LAK on r2SCAN geometries gives an O vacancy (charge +1; the missing O was bonded to 1 In and 2 Zn; nearest metals In at 1.9 Å, Zn at 2.4 Å, Zn at 2.7 Å, Ga at 3.2 Å and Ga at 3.4 Å) in amorphous InGaZnO4 of low density (4.75 g/cm³) (remark: not checked against measurements; a learned potential made the glass; this form is never the stable one in HSE06) a standard deviation of the whole ESR pattern from In, Ga and H hyperfine splittings of 467.6 mT, a standard deviation of the whole ESR pattern from In, Ga and H hyperfine splittings (without the nucleus that adds most) of 23.9 mT and a participation ratio of the spin (as a share of a cell of about 170 atoms) of 0.030.

HSE06 on r2SCAN geometries predicts that an O vacancy (charge +1; the missing O was bonded to 2 Ga and 1 Zn; nearest metals Ga at 1.7 Å, Zn at 1.9 Å, Zn at 2.5 Å, Ga at 3.2 Å and Zn at 3.6 Å) in amorphous GaZnO_x (Ga/Zn = 1/2) (remark: not checked against measurements; a learned potential made the glass; this form is never the stable one in HSE06) has a standard deviation of the whole ESR pattern from In, Ga and H hyperfine splittings of 56.6 mT, a standard deviation of the whole ESR pattern from In, Ga and H hyperfine splittings (without the nucleus that adds most) of 1.5 mT and a participation ratio of the spin (as a share of a cell of about 160 atoms) of 0.044.

LAK on r2SCAN geometries gives an O vacancy (charge +1; the missing O was bonded to 2 In, 1 Ga and 1 Zn; nearest metals In at 1.9 Å, Zn at 2.2 Å, Ga at 2.3 Å, In at 2.8 Å and Zn at 3.7 Å) in amorphous In-Ga-Zn-O (In:Ga:Zn = 2:1:3) (remark: not checked against measurements; a learned potential made the glass; this form is never the stable one in HSE06) a standard deviation of the whole ESR pattern from In, Ga and H hyperfine splittings of 271.2 mT, a standard deviation of the whole ESR pattern from In, Ga and H hyperfine splittings (without the nucleus that adds most) of 14.3 mT and a participation ratio of the spin (as a share of a cell of about 160 atoms) of 0.055.

DFT-r2SCAN predicts that an O vacancy (charge +1; the missing O was bonded to 1 In and 2 Ga; nearest metals Ga at 1.7 Å, In at 1.9 Å, Ga at 2.3 Å, In at 2.7 Å and Ga at 3.5 Å) in amorphous In-Ga oxide (In:Ga = 1:2) (remark: not checked against measurements; a learned potential made the glass; this form is never the stable one in HSE06) has a standard deviation of the whole ESR pattern from In, Ga and H hyperfine splittings of 135.9 mT, a standard deviation of the whole ESR pattern from In, Ga and H hyperfine splittings (without the nucleus that adds most) of 84.1 mT and a participation ratio of the spin (as a share of a cell of about 180 atoms) of 0.037.

HSE06 on r2SCAN geometries gives an O vacancy (charge +1; the missing O was bonded to 4 In; nearest metals In at 2.1 Å, In at 2.2 Å, In at 2.6 Å, In at 2.6 Å and In at 3.7 Å) in amorphous In-Ga-Zn oxide (In:Ga:Zn = 3:1:1) (remark: not checked against measurements; a learned potential made the glass; the structure isn't a minimum in HSE06; it may ionize in a larger cell; this form is never the stable one in HSE06) a standard deviation of the whole ESR pattern from In, Ga and H hyperfine splittings of 281.5 mT, a standard deviation of the whole ESR pattern from In, Ga and H hyperfine splittings (without the nucleus that adds most) of 91.3 mT and a participation ratio of the spin (as a share of a cell of about 170 atoms) of 0.061.

DFT-r2SCAN predicts that an O vacancy (charge +1; the missing O was bonded to 1 In, 1 Ga and 1 Zn; nearest metals In at 1.9 Å, Zn at 2.2 Å, Ga at 2.8 Å, Zn at 3.1 Å and Zn at 3.3 Å) in amorphous In-Ga-Zn oxide (In:Ga:Zn = 1:1:4) (remark: not checked against measurements; a learned potential made the glass; it may ionize in a larger cell; this form is never the stable one in HSE06) has a standard deviation of the whole ESR pattern from In, Ga and H hyperfine splittings of 402.8 mT, a standard deviation of the whole ESR pattern from In, Ga and H hyperfine splittings (without the nucleus that adds most) of 20.3 mT and a participation ratio of the spin (as a share of a cell of about 160 atoms) of 0.060.

LAK on r2SCAN geometries predicts that an O vacancy holding one H (charge 0; as H on metal; the missing O was bonded to 2 In and 1 Ga; nearest metals Ga at 1.9 Å, In at 2.0 Å, In at 2.3 Å, Ga at 3.3 Å and Zn at 3.4 Å) in amorphous In-Ga-Zn-O (In:Ga:Zn = 3:2:1) (remark: not checked against measurements; a learned potential made the glass; it may ionize in a larger cell; this form is never the stable one in HSE06) has a standard deviation of the whole ESR pattern from In, Ga and H hyperfine splittings of 131.5 mT, a standard deviation of the whole ESR pattern from In, Ga and H hyperfine splittings (without the nucleus that adds most) of 24.0 mT and a participation ratio of the spin (as a share of a cell of about 170 atoms) of 0.030.

LAK on r2SCAN geometries gives an O vacancy (charge +1; the missing O was bonded to 3 Ga; nearest metals Ga at 1.9 Å, Ga at 2.2 Å, Ga at 2.6 Å, Ga at 2.7 Å and Ga at 2.9 Å) in amorphous Ga2O3 (remark: not checked against measurements; a learned potential made the glass; this form is never the stable one in HSE06) a standard deviation of the whole ESR pattern from In, Ga and H hyperfine splittings of 123.3 mT, a standard deviation of the whole ESR pattern from In, Ga and H hyperfine splittings (without the nucleus that adds most) of 6.4 mT and a participation ratio of the spin (as a share of a cell of about 180 atoms) of 0.026.

HSE06 on r2SCAN geometries gives an O vacancy holding one H (charge 0; as H on metal; the missing O was bonded to 2 Ga and 1 Zn; nearest metals Ga at 1.8 Å, Ga at 2.0 Å, Zn at 2.4 Å, Ga at 3.6 Å and Ga at 3.7 Å) in amorphous GaZnO_x (Ga/Zn = 1/1) (remark: not checked against measurements; a learned potential made the glass; this form is never the stable one in HSE06) a standard deviation of the whole ESR pattern from In, Ga and H hyperfine splittings of 16.4 mT, a standard deviation of the whole ESR pattern from In, Ga and H hyperfine splittings (without the nucleus that adds most) of 6.8 mT and a participation ratio of the spin (as a share of a cell of about 160 atoms) of 0.035.

LAK on r2SCAN geometries gives an O vacancy (charge +1; the missing O was bonded to 2 Ga and 1 Zn; nearest metals Ga at 1.7 Å, Ga at 2.5 Å, Zn at 2.8 Å, Ga at 3.4 Å and Ga at 3.6 Å) in amorphous GaZnO_x (Ga/Zn = 5/1) (remark: not checked against measurements; a learned potential made the glass; it may ionize in a larger cell; this form is never the stable one in HSE06) a standard deviation of the whole ESR pattern from In, Ga and H hyperfine splittings of 72.1 mT, a standard deviation of the whole ESR pattern from In, Ga and H hyperfine splittings (without the nucleus that adds most) of 29.7 mT and a participation ratio of the spin (as a share of a cell of about 170 atoms) of 0.060.

LAK on r2SCAN geometries predicts that an O vacancy (charge +1; the missing O was bonded to 3 Ga; nearest metals Ga at 1.8 Å, Ga at 2.2 Å, Ga at 2.4 Å, Ga at 3.4 Å and Ga at 3.5 Å) in amorphous InGaO_x (In/Ga = 1/5) (remark: not checked against measurements; a learned potential made the glass; this form is never the stable one in HSE06) has a standard deviation of the whole ESR pattern from In, Ga and H hyperfine splittings of 52.1 mT, a standard deviation of the whole ESR pattern from In, Ga and H hyperfine splittings (without the nucleus that adds most) of 26.7 mT and a participation ratio of the spin (as a share of a cell of about 180 atoms) of 0.043.

HSE06 on r2SCAN geometries gives an O vacancy (charge +1; the missing O was bonded to 3 In; nearest metals In at 2.0 Å, In at 2.2 Å, In at 2.8 Å, Ga at 3.3 Å and Ga at 3.9 Å) in amorphous In-Ga-Zn-O (In:Ga:Zn = 1:2:1) (remark: not checked against measurements; a learned potential made the glass; this form is never the stable one in HSE06) a standard deviation of the whole ESR pattern from In, Ga and H hyperfine splittings of 340.7 mT, a standard deviation of the whole ESR pattern from In, Ga and H hyperfine splittings (without the nucleus that adds most) of 115.4 mT and a participation ratio of the spin (as a share of a cell of about 170 atoms) of 0.043.